Simulation summary

formula  case  theory  remark  log10(R_W(110)/R_SiO2) for uptake at 150 °C  log10(R_W(110)/R_SiO2) for uptake at 250 °C  log10(R_W(110)/R_SiO2) for uptake at 350 °C
bare W(110) vs. a-SiO2 (4.1 OH/nm²)  initial uptake of dimethylbis(methylcyclopentadienyl)hafnium after the inhibitor aniline (100 Pa; a layer with a one-molecule gap in each cell wherever it stays), under 10 Pa of precursor  transition-state theory on r2SCAN+rVV10 (no better than guessing on published processes)  this method missed its lab check on sticking probabilities; first steps on ideal surfaces, not a film's selectivity; one patch of a glass that a learned potential made; the slab has a lower form; this approach missed its lab check on selectivity; uptake on W(110) may be too high  0.7  1.7  2.4